Computed values

- orthorhombic Si2CN4 (Aea2), Co_i, atoms exchanged with reservoirs of the pure elements: hybrid DFT (HSE06) (remark: a lower state may be missing; a hybrid suits this metal reservoir poorly; not checked against measurements) defect formation enthalpy with the Fermi energy at midgap 1.67 eV, favored charge state for the Fermi level at the gap center 1 e, formation energy at the VBM for charge state +2 -2.96 eV, formation energy at the VBM for charge state +1 -1.22 eV, formation energy at the VBM for charge state 0 2.41 eV, formation energy at the VBM for charge state -1 6.27 eV
- cubic ordered Ga0.75Al0.25P (P-43m), Ar_i, atomically ordered alloy, each species in equilibrium with its pure elemental phase: hybrid DFT (HSE06) (remark: a lower state may be missing; not checked against measurements) defect formation enthalpy with the Fermi energy at midgap 5.83 eV, favored charge state for the Fermi level at the gap center 0.00 e, formation energy at the VBM for charge state +2 4.57 eV, formation energy at the VBM for charge state 0 5.83 eV
- rock salt PbSe (Fm-3m), H_i, atoms exchanged with reservoirs of the pure elements: r2SCAN+rVV10 with HSE06 band edges (remark: not checked against measurements) defect formation enthalpy with the Fermi energy at midgap 1.01 eV, favored charge state for the Fermi level at the gap center 1 e
- cubic ordered AlSb0.125As0.875 (F-43m), Sn_Sb, atomically ordered alloy, each species in equilibrium with its pure elemental phase: hybrid DFT (HSE06) (remark: a lower state may be missing; not checked against measurements) defect formation enthalpy with the Fermi energy at midgap 1.80 eV, favored charge state for the Fermi level at the gap center -1 e, formation energy at the VBM for charge state +1 1.87 eV, formation energy at the VBM for charge state 0 1.90 eV, formation energy at the VBM for charge state -1 2.64 eV
- rhombohedral BaTiO3 (R3m), Zn_Ba, atoms exchanged with reservoirs of the pure elements: r2SCAN with HSE06 band edges (remark: not checked against measurements) defect formation enthalpy with the Fermi energy at midgap 5.49 eV, favored charge state for the Fermi level at the gap center 0.00 e
- triclinic ordered GeSe0.25S0.75 (P-1), Si_Se, ordered phase of the alloy, optimal growth conditions for incorporation, chemical potentials of -1.06 eV (Si) and -0.48 eV (Se) relative to their elemental references: r2SCAN+rVV10 with HSE06 band edges (remark: not checked against measurements) defect formation enthalpy with the Fermi energy at midgap 2.81 eV
- cubic ordered ZnSe0.25S0.75 (P-43m), Au_i, atomically ordered alloy, each species in equilibrium with its pure elemental phase: hybrid DFT (HSE06) (remark: a lower state may be missing; not checked against measurements) defect formation enthalpy with the Fermi energy at midgap 2.53 eV, favored charge state for the Fermi level at the gap center 1 e, formation energy at the VBM for charge state +1 1.01 eV, formation energy at the VBM for charge state -1 6.50 eV
- zinc-blende CdTe (F-43m), C on Cd's site, with the pure elements as reservoirs: hybrid DFT (HSE06) (remark: not checked against measurements) defect formation enthalpy with the Fermi energy at midgap 6.39 eV, favored charge state for the Fermi level at the gap center 0.00 e, formation energy at the VBM for charge state +2 5.28 eV, formation energy at the VBM for charge state +1 5.73 eV, formation energy at the VBM for charge state 0 6.39 eV